{"formula": "FeMo2O8(O2)", "sg": "P-1", "xc": "r2SCAN+rVV10", "m*e (∥ layers) [m₀]": 23, "n-type DOS effective mass [m₀]": 9.7, "effective density of states for electrons at T = 300 K [per cm³]": 7.5e+20, "E(next same-spin CB) − E(lowest CB) [eV]": 0.85, "hole eff. mass [m₀]": 12, "in-plane hole effective mass [m₀]": 8.1}